Calculated properties

## Sr4O3F2 [C2/m]
r2SCAN with spin–orbit coupling results
band gap Eg including spin-orbit coupling (r2SCAN): 3.82 eV

## Sr3Sn2 [P4/mbm]
DFT (r2SCAN) results
DOS at EF: 0.59 per eV per atom

## CaAgGa6 [P4/mmm]
DFT (r2SCAN) results
closest Ga–Ga contact distance: 2.44 angstrom
first-neighbor distance r(Ag–Ga): 2.64 angstrom
first-neighbor distance r(Ca–Ga): 3.37 angstrom

## La3Ta2As2N4 [I4/mmm]
DFT (r2SCAN) results
first-neighbor distance r(Ta–N): 2.09 angstrom
first-neighbor distance r(Ta–As): 2.53 angstrom
first-neighbor distance r(La–N): 2.69 angstrom

## HfZr [Pmma]
DFT (r2SCAN) results
optical absorption per unit volume of a small spherical particle in water between 400 and 700 nm: 11 μm²/μm³
optical absorption per unit volume of a small spherical particle in water between 700 and 1350 nm: 4.0 μm²/μm³

## TlScSiS4 [P21/m]
DFT (r2SCAN) results
effective hole mass parallel to b: 0.52 m_e
effective mass of holes at an angle of 17° to [101]: 8.2 m_e
effective mass of holes at an angle of 2° to [10−1]: 13 m_e

## HoPt2Si [Pnma]
DFT (r2SCAN) results
elastic constant C44: 51.4 GPa
elastic constant C55: 77.9 GPa
elastic constant C66: 37.9 GPa

## Sc8Co2Sn [C2/m]
DFT (r2SCAN) results
3d orbital population per Sc atom (occupied states): 1.9
EF-referenced center of mass of the occupied Sc 3d partial DOS: -1.41 eV
3d orbital population per Co atom (occupied states): 7.9
EF-referenced center of mass of the occupied Co 3d partial DOS: -1.97 eV
5s orbital population per Sn atom (occupied states): 1.4
EF-referenced center of mass of the occupied Sn 5s partial DOS: -7.88 eV